Calculations on wurtzite Al0.67Sc0.33N with Ga on 50% of the cation sites (stress-free, one quasi-random Ga24Sc16Al8N48 cell) with PBEsol yield a lattice constant a of 3.288 Å and a lattice constant c of 5.152 Å. Calculations on wurtzite AlN co-doped with 12.5% Mg and 12.5% Hf on the cation sublattice, with the dopants restricted to every other basal plane (stress-free, Al36Mg6Hf6N48 cell) with r²SCAN (remark: not checked against measurements) yield a lattice constant a of 3.198 Å and a lattice constant c of 5.067 Å. With LDA, we obtain for B1 MgO with 2 substitutional Be on the Mg sublattice per 16-formula-unit supercell (one quasi-random cell, (001) film at 0% biaxial strain, space group Cm, pseudocubic axes a ≤ b) (remark: not checked against measurements) a lattice constant a of 4.135 Å, a lattice constant b of 4.144 Å, a lattice constant c of 4.135 Å, a volume per formula unit of 17.71 Å³ and a largest deviation of a cell angle from 90° of 0.5 degrees. Calculations on rock salt Al0.83Sc0.17N with Lu on 2.08% of the cation sites (stress-free, one quasi-random Al39Sc8LuN48 cell) with r2SCAN+rVV10 (remark: not checked against measurements) yield a lattice constant a of 4.146 Å.